Relaxed structures from a DFT study of these cases:
- an O vacancy with added NH near the interface of amorphous HfO2 on amorphous Al2O3
- an O vacancy near the interface of amorphous HfO2 on amorphous Al2O3

They can include metastable forms and reference structures, such as a clean host or a free molecule. Learned potentials proposed many of the starting structures, and made any amorphous part.

A periodic cell (Al52HHf40NO157), relaxed in r2SCAN:
251
Lattice="11 0 0 0 11 0 0 0 23.3476" pbc="T T T"
Al 3.332 7.169 0.016
O 0.758 4.531 0.149
Hf 0.066 6.579 0.217
Hf 1.201 9.516 0.347
Hf 4.694 2.307 0.447
O 2.416 0.189 0.54
O 9.668 3.105 0.513
O 3.772 5.457 0.53
O 7.153 7.275 0.647
Hf 8.177 1.855 0.787
Hf 8.097 8.967 1.039
Hf 4.535 10 0.963
O 10.093 8.273 1.121
O 1.751 7.615 1.179
O 4.44 7.828 1.334
O 8.616 0.005 1.48
O 7.487 4.976 1.586
O 0.985 1.955 1.68
O 6.343 9.838 1.769
Hf 5.367 5.832 1.862
O 4.415 1.16 2.015
O 5.069 3.771 1.977
O 10.211 5.691 2.025
Hf 0.083 3.796 2.148
O 0.893 9.858 2.368
O 7.076 1.772 2.632
O 3.446 9.946 2.633
Hf 2.35 0.733 2.749
O 1.655 4.421 3.053
Hf 2.905 8.013 3.065
Hf 10.675 8.296 3.131
O 8.466 9.023 3.142
Hf 8.437 5.272 3.322
O 3.918 6.297 3.341
Hf 7.42 10.891 3.337
O 9.557 3.498 3.535
O 6.612 6.468 3.493
Hf 5.297 2.645 3.677
O 1.206 7.161 3.73
O 3.481 1.843 4.134
O 9.42 6.962 4.203
O 7.101 3.985 4.344
O 1.254 0.883 4.44
O 8.963 0.57 4.51
O 4.505 4.239 4.634
Hf 2.594 5.193 4.61
Hf 7.458 7.948 4.725
O 6.359 9.767 4.692
O 3.21 8.585 4.938
O 10.785 9.15 4.96
Hf 8.386 2.528 5.063
O 6.453 1.606 5.209
Hf 10.768 0.1 5.473
O 1.899 3.538 5.569
Hf 5.691 5.571 5.672
O 7.722 6.075 5.786
O 5.738 7.604 5.841
Hf 4.64 9.311 6.01
O 4.191 0.299 6.088
Hf 2.627 1.647 6.079
O 10.045 5.103 6.13
O 1.321 6.059 6.089
Hf 10.531 7.198 6.09
O 10.286 2.088 6.223
O 8.575 8.628 6.215
O 3.8 5.889 6.494
O 1.438 0.035 6.815
O 8.098 3.196 6.923
Hf 0.639 4.147 7.018
O 4.329 2.846 7.053
Hf 5.656 1.274 7.227
O 0.918 8.215 7.343
O 9.924 10.63 7.391
Hf 8.403 5.135 7.471
O 7.745 0.86 7.612
O 6.249 5.018 7.557
Hf 7.944 9.867 7.582
Hf 2.548 6.95 7.718
O 5.904 10.123 7.664
O 1.619 2.45 7.835
O 3.71 8.698 7.841
O 9.591 6.948 7.866
Hf 9.456 1.826 8.111
O 10.052 3.835 8.415
Hf 0.684 9.962 8.353
O 1.48 5.316 8.453
O 3.931 0.778 8.654
Hf 4.852 4.045 8.671
O 6.013 2.407 8.974
O 0.017 0.83 9.328
O 4.107 5.921 9.33
O 8.433 9.312 9.374
Hf 4.337 9.907 9.412
O 8.371 5.52 9.542
Hf 2.291 1.646 9.578
O 2.17 10.349 9.731
O 3.119 3.553 9.762
O 2.164 7.303 9.946
Hf 9.467 7.428 9.851
O 5.827 8.442 10.025
O 10.996 8.78 9.964
O 8.998 2.246 10.147
Hf 2.096 5.253 10.378
O 5.937 10.964 10.381
Hf 9.552 4.187 10.474
O 0.599 3.819 10.694
Hf 5.666 1.894 10.941
O 5.629 3.98 10.894
Hf 4.583 7.108 10.904
O 10.477 6.142 11.068
Hf 7.278 9.626 11.076
O 3.787 1.481 11.235
O 3.674 8.928 11.199
Hf 10.287 0.837 11.269
O 8.286 7.839 11.403
Hf 1.574 8.929 11.379
O 1.36 1.493 11.474
O 8.397 0.203 11.893
O 3.235 5.919 12.008
O 6.149 6.479 12.124
Al 6.481 4.735 12.2
H 8.626 5.487 12.234
O 10.974 10.183 12.169
Al 0.822 3.141 12.329
N 8.37 4.5 12.275
Al 2.76 1.201 12.696
O 10.355 2.217 12.746
O 6.527 1.927 12.761
O 1.188 7.443 12.761
Al 10.739 6.385 12.858
Al 7.508 7.41 12.99
O 6.846 9.129 12.999
O 0.606 4.812 13.115
O 2.187 10.413 13.101
O 2.24 2.904 13.373
Al 8.133 1.008 13.522
O 4.229 0.632 13.647
Al 2.721 6.587 13.614
O 9.123 6.795 13.653
O 3.566 8.149 13.939
Al 0.371 10.498 13.949
O 6.457 4.375 13.957
Al 5.612 1.477 14.25
Al 8.22 4.169 14.168
Al 3.569 9.983 14.245
O 9.583 0.178 14.39
O 8.528 2.496 14.478
O 4.345 5.787 14.488
O 6.894 0.321 14.655
Al 1.484 4.1 14.689
O 6.711 7.359 14.742
Al 6.796 9.543 14.745
O 0.882 1.074 14.828
Al 10.256 2.001 14.914
Al 4.851 7.461 15.01
O 0.367 9.145 14.976
O 1.933 5.836 15.074
Al 5.252 4.493 15.222
O 10.783 3.765 15.291
O 5.112 9.428 15.319
O 5.172 2.666 15.523
O 8.409 5.104 15.732
O 8.269 9.127 15.658
Al 8.296 7.263 15.768
O 3.105 10.818 15.77
Al 2.174 1.313 16.025
O 2.344 3.172 15.983
Al 9.245 10.593 16.221
O 9.995 6.977 16.282
Al 10.255 5.121 16.432
O 9.889 1.375 16.548
Al 0.091 8.376 16.46
O 4.249 7.249 16.667
Al 2.306 6.227 16.824
O 5.804 4.877 16.904
Al 4.329 10.245 17
O 1.614 7.831 17.228
Al 5.547 2.304 17.283
O 0.762 5.388 17.333
O 7.253 2.894 17.442
Al 7.601 4.772 17.362
O 7.377 7.014 17.406
O 10.389 9.784 17.401
O 8.02 0.108 17.535
O 5.375 0.606 17.548
Al 8.613 1.781 17.612
O 2.52 1.532 17.732
Al 5.618 7.53 17.746
Al 2.492 3.367 17.78
O 3.189 5.111 17.922
O 5.531 9.242 17.936
O 9.544 4.418 17.95
O 2.955 10.046 18.196
O 4.423 3.115 18.47
Al 4.891 4.937 18.494
Al 6.765 10.377 18.546
Al 2.095 8.646 18.692
O 1.136 3.502 18.967
Al 0.16 5.025 19.027
O 7.584 5.159 19.131
Al 10.65 10.396 19.081
Al 2.685 0.493 19.24
O 9.179 2.111 19.214
O 5.291 6.572 19.158
Al 7.999 7.027 19.233
O 7.609 8.935 19.381
O 0.849 0.607 19.509
O 9.703 6.924 19.497
Al 8.788 3.89 19.628
O 0.605 9 19.58
O 1.104 6.261 19.951
O 3.017 7.946 19.987
O 6.704 0.451 20.084
Al 0.969 2.256 20.196
O 2.726 1.97 20.305
O 5.323 4.455 20.305
O 9.451 10.786 20.322
Al 3.947 3.202 20.404
Al 10.992 7.581 20.423
Al 8.259 1.299 20.53
O 3.788 10.651 20.528
O 10.249 4.289 20.562
Al 2.677 6.319 20.778
O 7.813 3.06 20.887
Al 5.745 6.133 20.962
O 7.25 7.077 20.954
O 2.955 4.537 21.124
Al 7.258 8.822 21.108
Al 3.989 8.904 21.148
Al 5.286 0.331 21.25
O 5.054 2.263 21.44
O 5.67 9.414 21.547
Al 6.362 3.528 21.652
O 4.335 6.987 21.716
O 0.463 2.424 21.908
O 0.097 8.112 22.138
Al 9.585 10.634 22.063
O 8.516 1.019 22.298
Al 10.378 3.894 22.347
O 6.428 5.149 22.394
O 1.952 6.368 22.434
O 8.404 9.337 22.386
O 9.453 5.574 22.734
O 3.134 8.986 22.796
Al 2.511 4.58 22.902
O 0.097 10.964 22.868
O 5.174 0.422 23.037
O 2.824 2.818 23.241
Al 1.345 1.571 23.28
O 6.619 2.757 23.311
Al 7.793 5.753 23.342

A periodic cell (Al52HHf40NO157), relaxed in r2SCAN:
251
Lattice="11 0 0 0 11 0 0 0 23.3476" pbc="T T T"
Al 7.785 5.75 -0.002
Al 3.323 7.16 0.03
O 0.746 4.521 0.155
Hf 0.058 6.569 0.229
Hf 1.191 9.498 0.342
Hf 4.69 2.292 0.449
O 2.407 0.175 0.546
O 9.654 3.103 0.511
O 3.762 5.451 0.546
O 7.132 7.271 0.648
Hf 8.17 1.844 0.78
Hf 8.079 8.961 1.029
Hf 4.513 9.995 0.977
O 10.073 8.264 1.128
O 1.738 7.606 1.197
O 4.423 7.824 1.352
O 8.599 0.001 1.481
O 7.471 4.992 1.602
O 0.958 1.948 1.671
O 6.329 9.83 1.76
Hf 5.359 5.831 1.869
O 4.411 1.143 2.019
O 5.062 3.762 1.975
O 10.19 5.681 2.034
Hf 0.045 3.784 2.144
O 0.879 9.858 2.367
O 7.062 1.777 2.643
Hf 2.318 0.726 2.74
O 3.433 9.942 2.665
O 1.638 4.431 3.017
Hf 2.879 8.021 3.099
Hf 10.645 8.322 3.138
O 8.445 9.032 3.143
Hf 8.426 5.297 3.343
Hf 7.388 10.887 3.324
O 3.901 6.312 3.368
O 9.525 3.508 3.542
O 6.585 6.483 3.501
Hf 5.266 2.64 3.679
O 1.165 7.173 3.754
O 3.427 1.866 4.103
O 9.408 6.995 4.212
O 7.058 4.007 4.345
O 1.201 0.886 4.414
O 8.91 0.57 4.521
O 4.469 4.254 4.602
Hf 2.556 5.167 4.574
Hf 7.443 7.978 4.741
O 6.308 9.773 4.668
O 3.184 8.547 4.995
O 10.76 9.167 4.982
Hf 8.346 2.535 5.061
O 6.414 1.639 5.247
Hf 10.721 0.13 5.478
O 1.816 3.551 5.539
Hf 5.707 5.584 5.596
O 7.725 6.082 5.737
O 5.69 7.596 5.838
Hf 2.579 1.655 6.044
Hf 4.621 9.347 6.027
O 4.156 0.32 6.064
O 10.079 5.163 6.126
O 1.393 6.103 6.114
Hf 10.591 7.232 6.091
O 10.234 2.094 6.216
O 8.498 8.699 6.236
O 3.829 5.682 6.674
O 1.391 0.07 6.801
O 4.226 2.844 6.892
O 8.1 3.243 6.906
Hf 0.647 4.212 7.047
Hf 5.596 1.345 7.275
O 0.933 8.242 7.388
O 9.877 10.693 7.402
O 6.256 5.029 7.487
Hf 8.393 5.176 7.454
Hf 7.905 9.956 7.605
O 5.869 10.201 7.64
O 7.68 0.959 7.743
O 1.599 2.506 7.824
Hf 2.596 6.989 7.761
O 9.572 6.995 7.836
O 3.719 8.743 7.892
Hf 9.435 1.888 8.129
Hf 4.592 4.225 8.346
O 10.047 3.89 8.399
Hf 0.657 10.015 8.362
O 1.452 5.401 8.509
O 3.892 0.872 8.588
O 5.81 2.699 8.978
O 10.975 0.891 9.339
O 4.055 6.023 9.273
O 8.4 9.352 9.371
O 8.316 5.569 9.528
Hf 4.33 10.068 9.459
Hf 2.275 1.727 9.581
O 2.137 10.426 9.698
O 3.076 3.646 9.777
Hf 9.433 7.478 9.816
O 5.772 8.55 10.018
O 10.968 8.836 9.957
O 2.216 7.361 10.072
O 8.97 2.337 10.196
O 5.978 0.091 10.327
Hf 9.523 4.286 10.462
Hf 1.976 5.301 10.458
O 0.565 3.755 10.684
Hf 4.447 7.283 10.82
O 10.597 6.161 10.864
Hf 5.63 2.12 10.977
Hf 7.247 9.708 11.077
O 3.8 1.405 11.18
O 3.62 9.092 11.22
Hf 10.281 0.902 11.287
O 8.224 7.825 11.356
Hf 1.496 8.987 11.408
O 1.399 1.487 11.469
O 5.288 3.969 11.49
O 8.44 0.218 11.9
O 3.327 5.907 12.072
O 5.911 6.652 12.17
O 10.95 10.239 12.171
Al 0.95 3.118 12.314
N 9.2 4.581 12.559
Al 2.806 1.141 12.671
H 9.687 3.678 12.695
Al 10.444 6.137 12.744
O 0.949 7.435 12.678
O 6.526 1.777 12.784
O 10.507 2.195 12.846
Al 5.24 5.126 12.766
Al 7.408 7.408 12.922
O 0.937 4.901 12.996
O 6.836 9.166 12.98
O 2.152 10.386 13.102
O 2.34 2.845 13.382
Al 2.333 6.604 13.501
Al 8.087 0.955 13.557
O 4.21 0.561 13.66
O 8.974 6.92 13.719
O 6.526 4.417 13.913
O 3.408 8.027 13.927
Al 0.345 10.505 13.969
Al 8.242 4.202 14.113
Al 5.609 1.377 14.258
Al 3.508 9.913 14.251
O 9.575 0.148 14.402
O 8.541 2.495 14.415
O 4.495 5.565 14.392
O 6.888 0.247 14.738
Al 1.615 4.064 14.687
O 6.625 7.38 14.728
Al 6.756 9.45 14.756
O 0.885 1.055 14.861
Al 10.274 2.01 14.879
Al 4.766 7.376 14.924
O 0.436 9.135 14.97
O 2.047 5.798 15.09
O 10.875 3.792 15.209
O 5.022 9.347 15.247
Al 5.442 4.375 15.309
O 5.261 2.592 15.554
Al 8.381 7.219 15.591
O 8.455 5.075 15.712
O 8.26 9.087 15.658
O 3.088 10.776 15.783
Al 2.179 1.278 16.041
O 2.41 3.131 15.999
O 10.06 6.947 16.225
Al 9.218 10.573 16.211
Al 10.315 5.106 16.4
Al 0.124 8.362 16.444
O 9.878 1.396 16.519
O 4.246 7.101 16.595
Al 2.377 6.208 16.839
O 5.854 4.86 16.951
Al 4.321 10.19 16.984
O 1.646 7.808 17.231
Al 5.597 2.235 17.332
O 0.815 5.358 17.325
Al 7.671 4.842 17.379
O 7.437 6.922 17.365
O 10.399 9.772 17.38
O 7.278 2.886 17.485
O 8.036 0.097 17.553
O 5.385 0.534 17.577
Al 8.634 1.772 17.619
Al 5.661 7.431 17.647
O 2.534 1.499 17.748
Al 2.519 3.335 17.796
O 5.567 9.155 17.81
O 9.575 4.437 17.943
O 3.218 5.072 17.971
O 2.983 10.009 18.214
O 4.458 3.068 18.487
Al 4.924 4.896 18.524
Al 6.746 10.337 18.507
Al 2.1 8.62 18.702
O 1.143 3.471 18.966
Al 0.182 5 19.011
O 5.329 6.559 19.127
Al 10.648 10.372 19.067
O 9.216 2.095 19.223
O 7.61 5.148 19.165
Al 7.996 7.021 19.228
Al 2.69 0.463 19.251
O 7.577 8.913 19.361
O 0.851 0.578 19.51
O 9.695 6.954 19.507
Al 8.798 3.87 19.631
O 0.612 8.985 19.581
O 1.098 6.243 19.957
O 3.019 7.918 19.997
O 6.7 0.419 20.077
Al 0.962 2.228 20.194
O 2.722 1.946 20.317
O 5.314 4.448 20.318
O 9.447 10.756 20.314
Al 3.939 3.181 20.42
Al 10.993 7.572 20.431
Al 8.257 1.274 20.515
O 3.786 10.628 20.54
O 10.254 4.282 20.563
Al 2.672 6.295 20.787
O 7.803 3.031 20.871
Al 5.754 6.13 20.958
O 7.254 7.075 20.964
O 2.948 4.516 21.143
Al 7.255 8.818 21.095
Al 3.991 8.879 21.157
Al 5.289 0.308 21.253
O 5.055 2.248 21.448
Al 6.365 3.515 21.65
O 5.668 9.398 21.553
O 4.338 6.97 21.723
O 0.457 2.412 21.908
Al 9.585 10.621 22.055
O 0.104 8.109 22.151
O 8.518 1.009 22.292
Al 10.377 3.888 22.342
O 6.434 5.136 22.391
O 1.947 6.357 22.445
O 8.399 9.329 22.382
O 9.448 5.57 22.741
O 3.126 8.972 22.804
Al 2.504 4.567 22.918
O 0.093 10.953 22.866
O 5.165 0.405 23.042
Al 1.336 1.559 23.277
O 6.616 2.749 23.313
O 2.817 2.804 23.254

A periodic cell (Al52HHf40NO157), relaxed in r2SCAN:
251
Lattice="11 0 0 0 11 0 0 0 23.3476" pbc="T T T"
Al 7.78 5.763 0.013
Al 3.307 7.176 0.022
O 0.748 4.538 0.149
Hf 0.049 6.582 0.214
Hf 4.68 2.324 0.447
Hf 1.18 9.515 0.35
O 2.405 0.189 0.546
O 9.666 3.108 0.521
O 3.75 5.464 0.529
O 7.131 7.282 0.663
Hf 8.171 1.862 0.817
Hf 4.515 10.011 0.962
O 10.073 8.273 1.119
Hf 8.081 8.977 1.062
O 1.733 7.61 1.182
O 4.42 7.835 1.333
O 8.594 0.005 1.494
O 7.486 4.978 1.599
O 0.974 1.959 1.679
O 6.318 9.848 1.777
Hf 5.356 5.837 1.852
O 4.411 1.166 2.01
O 5.06 3.776 1.969
O 10.216 5.71 2.032
Hf 0.073 3.802 2.142
O 0.883 9.835 2.373
O 7.077 1.778 2.646
O 3.439 9.946 2.643
Hf 2.336 0.725 2.742
O 1.659 4.418 3.027
Hf 2.896 8.009 3.065
Hf 10.67 8.249 3.121
O 8.43 9.014 3.152
Hf 8.415 5.262 3.349
O 3.911 6.293 3.334
Hf 7.37 10.88 3.362
O 9.539 3.489 3.52
O 6.585 6.454 3.496
Hf 5.283 2.634 3.663
O 1.206 7.134 3.73
O 3.475 1.815 4.127
O 9.402 6.952 4.196
O 7.07 3.959 4.341
O 1.233 0.856 4.418
O 8.95 0.528 4.489
O 4.483 4.224 4.613
Hf 2.582 5.178 4.592
Hf 7.438 7.931 4.726
O 6.326 9.731 4.711
O 3.199 8.542 4.949
Hf 8.372 2.487 5.02
O 10.771 9.108 4.95
O 6.435 1.542 5.158
Hf 10.758 0.058 5.451
O 1.879 3.509 5.519
Hf 5.685 5.538 5.651
O 7.721 6.032 5.745
O 5.726 7.561 5.857
Hf 4.617 9.258 6.038
O 4.161 0.241 6.099
Hf 2.616 1.624 6.052
O 10.041 5.083 6.101
O 1.321 6.029 6.082
Hf 10.524 7.171 6.083
O 10.28 2.048 6.162
O 8.551 8.597 6.22
O 3.801 5.802 6.536
O 1.433 10.992 6.783
O 8.088 3.149 6.877
O 4.298 2.781 7.002
Hf 0.632 4.1 6.979
Hf 5.629 1.227 7.194
O 0.906 8.176 7.325
Hf 8.405 5.092 7.444
O 9.913 10.59 7.388
O 7.72 0.801 7.55
O 6.257 4.994 7.535
Hf 7.929 9.814 7.606
Hf 2.518 6.888 7.731
O 5.886 10.064 7.704
O 1.624 2.412 7.786
O 9.58 6.926 7.855
O 3.688 8.641 7.865
Hf 9.439 1.761 8.04
O 10.038 3.768 8.348
Hf 0.711 9.92 8.325
O 1.468 5.23 8.431
Hf 4.796 4.075 8.614
O 3.96 0.73 8.713
O 5.993 2.408 8.879
O 0.086 0.804 9.254
O 4.023 5.948 9.3
O 8.405 9.258 9.409
Hf 4.345 9.82 9.444
O 8.399 5.475 9.506
Hf 2.26 1.617 9.559
O 3.083 3.527 9.726
O 2.18 10.268 9.739
O 1.927 7.237 9.898
Hf 9.466 7.364 9.858
O 9 2.116 10.041
O 10.924 8.825 9.962
O 5.866 8.385 10.087
Hf 9.549 4.058 10.402
Hf 2.011 5.23 10.384
O 5.916 10.92 10.495
O 0.584 3.704 10.668
O 5.572 4.062 10.692
Hf 5.547 1.893 10.782
Hf 4.714 6.936 10.927
O 10.542 6.044 10.996
O 3.648 8.726 11.146
Hf 7.293 9.575 11.134
Hf 10.311 0.675 11.165
O 3.707 1.463 11.196
Hf 1.551 8.811 11.329
O 1.318 1.399 11.465
O 8.367 7.78 11.493
O 8.385 0.203 11.916
H 8.434 5.321 11.895
O 3.221 5.916 11.987
N 8.355 4.324 12.114
O 6.223 6.282 12.12
Al 6.464 4.391 12.211
O 10.983 10.113 12.217
Al 0.761 3.008 12.308
O 10.238 2.075 12.606
O 6.218 2.443 12.609
Al 2.768 1.171 12.683
Al 10.748 6.227 12.789
O 1.157 7.359 12.765
Al 7.502 7.231 13.031
O 6.847 9.005 13.022
O 0.589 4.68 13.086
O 2.21 10.443 13.147
O 2.207 2.829 13.351
Al 8.457 1.133 13.488
O 4.3 0.655 13.592
O 9.104 6.334 13.606
Al 2.769 6.612 13.615
O 6.634 4.533 14.024
O 3.605 8.185 13.953
Al 0.425 10.523 13.971
Al 5.64 1.646 14.104
Al 8.414 4.425 14.111
Al 3.631 10.024 14.235
O 6.971 0.498 14.359
O 8.662 2.657 14.446
O 9.647 0.22 14.487
O 4.39 5.831 14.479
Al 6.842 9.732 14.645
Al 1.517 4.087 14.659
O 6.776 7.268 14.793
O 0.879 1.126 14.89
O 1.955 5.83 15.04
Al 4.922 7.509 15.009
O 0.39 9.172 14.996
Al 10.298 2.085 15.104
Al 5.377 4.589 15.213
O 5.202 9.5 15.29
O 10.842 3.819 15.362
O 5.226 2.75 15.47
O 8.229 9.225 15.643
O 3.157 10.865 15.75
O 8.464 5.119 15.855
Al 8.21 7.387 15.944
Al 2.224 1.35 16.021
O 2.398 3.195 15.967
O 9.944 7.069 16.301
Al 9.262 10.628 16.267
Al 10.245 5.189 16.479
Al 0.102 8.414 16.475
O 9.89 1.408 16.661
O 4.276 7.318 16.655
Al 2.311 6.258 16.796
O 5.848 4.918 16.93
Al 4.341 10.305 17.008
Al 5.54 2.354 17.235
O 1.633 7.867 17.218
O 0.765 5.467 17.337
Al 7.625 4.714 17.389
O 10.389 9.809 17.428
O 5.384 0.664 17.52
O 7.251 2.896 17.466
O 7.329 7.166 17.5
O 8.004 0.119 17.555
O 2.546 1.561 17.729
Al 8.584 1.783 17.689
Al 2.54 3.396 17.766
Al 5.575 7.604 17.802
O 3.207 5.153 17.887
O 9.617 4.432 18.024
O 5.492 9.311 17.994
O 2.944 10.087 18.182
O 4.427 3.157 18.452
Al 4.9 4.976 18.49
Al 6.759 10.409 18.594
Al 2.104 8.678 18.688
O 1.188 3.531 18.957
Al 0.201 5.03 19.025
O 7.612 5.193 19.124
Al 10.66 10.429 19.109
Al 2.686 0.524 19.239
O 5.262 6.601 19.185
O 9.165 2.147 19.267
Al 7.976 7.074 19.272
O 7.582 8.99 19.443
O 0.854 0.651 19.505
O 9.673 7.011 19.542
O 0.624 9.036 19.592
Al 8.825 3.941 19.674
O 1.101 6.3 19.943
O 3.022 7.975 19.984
O 6.696 0.508 20.105
Al 0.987 2.296 20.2
O 2.743 1.995 20.307
O 5.347 4.471 20.303
O 9.456 10.819 20.343
Al 3.961 3.23 20.402
Al 10.995 7.621 20.433
O 3.785 10.673 20.526
Al 8.256 1.339 20.579
O 10.303 4.314 20.585
Al 2.671 6.347 20.778
O 7.856 3.124 20.955
Al 5.718 6.147 20.988
O 7.22 7.09 20.979
O 2.964 4.564 21.115
Al 7.235 8.834 21.157
Al 3.975 8.93 21.159
Al 5.274 0.36 21.262
O 5.059 2.293 21.449
O 5.65 9.438 21.579
Al 6.369 3.55 21.679
O 4.313 7.007 21.728
O 0.463 2.428 21.909
Al 9.573 10.643 22.083
O 0.101 8.142 22.151
O 8.5 1.023 22.327
Al 10.375 3.895 22.36
O 6.392 5.168 22.431
O 1.932 6.375 22.428
O 8.397 9.345 22.407
O 9.434 5.578 22.739
O 3.109 8.996 22.799
Al 2.499 4.588 22.895
O 0.085 10.98 22.885
O 5.151 0.441 23.041
O 2.81 2.826 23.233
Al 1.333 1.571 23.284
O 6.616 2.76 23.328
